Computed values

r²SCAN predicts that orthorhombic DyCo2In in Pmma, no. 51 has a per-atom electron population of the occupied Dy(5d) states of 2.3, a Dy 5d-band center vs. E_F (occupied states) of -2.50 eV, a per-atom electron population of the occupied Co(3d) states of 7.7, a Co 3d-band center vs. E_F (occupied states) of -2.75 eV, a per-atom electron population of the occupied In(5s) states of 1.2 and an In 5s-band center vs. E_F (occupied states) of -6.21 eV.